1. GaGd₃O₆ (Cmc2₁, orthorhombic): HSE06 hybrid DFT optical dielectric constant 3.81, refractive index (RI) 1.95, n_max − n_min 0.032, R (below E_g) 0.104, electronic polarizability 16.0 Å³ per formula unit
2. Li₇Sn₂ (Cmmm, orthorhombic), electrons: HSE06 with spin–orbit coupling thermoelectric power at 600 K and a carrier density of 1e+18 cm⁻³ -11 μV/K, thermoelectric power at 600 K and a carrier density of 1e+19 cm⁻³ -11 μV/K, thermoelectric power at 600 K and a carrier density of 1e+20 cm⁻³ -11 μV/K, thermoelectric power at 600 K and a carrier density of 1e+21 cm⁻³ -7 μV/K
3. CuRb₂S₄Ta (Fddd, orthorhombic), holes: r2SCAN with spin–orbit coupling thermoelectric power at room temperature and a carrier density of 1e+18 cm⁻³ 722 μV/K, thermoelectric power at room temperature and a carrier density of 1e+19 cm⁻³ 523 μV/K, thermoelectric power at room temperature and a carrier density of 1e+20 cm⁻³ 326 μV/K, thermoelectric power at room temperature and a carrier density of 1e+21 cm⁻³ 135 μV/K
4. AgBi₂InS₅ (Cmc2₁, orthorhombic), electrons: r2SCAN with spin–orbit coupling (remark: The undoped crystal's own electrons and holes change the coefficient by 10 μV/K or more up to 10¹⁸ per cm³ at 900 K, and the second set's often at heavier doping and lower temperature too. Those values hang on the gap, and on giving electrons and holes the same relaxation time. r2SCAN usually makes a gap too narrow. HSE06 gives these bands a gap of 1.51 eV) thermoelectric power at 600 K and a carrier density of 1e+18 cm⁻³ -587 μV/K, thermoelectric power at 600 K and a carrier density of 1e+19 cm⁻³ -390 μV/K, thermoelectric power at 600 K and a carrier density of 1e+20 cm⁻³ -207 μV/K, thermoelectric power at 600 K and a carrier density of 1e+21 cm⁻³ -82 μV/K
5. CdMgTe₂ (Amm2, orthorhombic): r2SCAN+rVV10 and r2SCAN (remark: signs depend on the cell's orientation) piezoelectric stress coefficient e15 0.04 C/m2, piezoelectric stress coefficient e24 -0.05 C/m2, piezoelectric stress coefficient e31 0.04 C/m2, piezoelectric stress coefficient e32 -0.03 C/m2, piezoelectric stress coefficient e33 0.00 C/m2
6. GaO₄Ta (Pnc2, orthorhombic): r2SCAN meta-GGA (remark: signs depend on the cell's orientation) r33^ion 4.73 pm/V, r51^ion 2.00 pm/V, r42^ion 1.88 pm/V, r13^ion 1.83 pm/V, r23^ion 1.11 pm/V
7. Ba₃O₆Ru (P2₁/c, monoclinic): r2SCAN meta-GGA (remark: has imaginary modes; may be too low, without LO-TO splitting) phonon cutoff frequency 703 1/cm
8. Mg₂O₈SrV₂ (I4₁cd, tetragonal): r2SCAN meta-GGA frequency ω of the strongest infrared-active mode 796 1/cm, intensity of the strongest infrared line 3240 km/mol, total intensity of the IR-active modes 9458 km/mol, highest longitudinal-optic (LO) polar mode frequency 948 1/cm
9. BaN₄Ta₂ (Cc, monoclinic): r2SCAN meta-GGA max. thickness-shear k² 25.8 %, maximum effective transverse piezoelectric coefficient e_31,f 1.31 C/m2, maximum thin-film energy harvesting figure of merit 12.9 GPa
10. La₆O₁₂W (R3̄, rhombohedral): r2SCAN meta-GGA Fröhlich coupling constant α for electrons 9.44, mean longitudinal optical phonon energy 65 meV
11. half-Heusler AlLiSi, at 300 K: r2SCAN meta-GGA frequency at 50% cumulative lattice thermal conductivity 131 1/cm, frequency at 90% cumulative lattice thermal conductivity 236 1/cm
12. BCoNi₂O₅ (Pbam, orthorhombic): r2SCAN+U and HSE06 frequency ω of the strongest infrared-active mode 1226 1/cm, intensity of the strongest infrared line 1644 km/mol, total intensity of the IR-active modes 6324 km/mol, highest longitudinal-optic (LO) polar mode frequency 1364 1/cm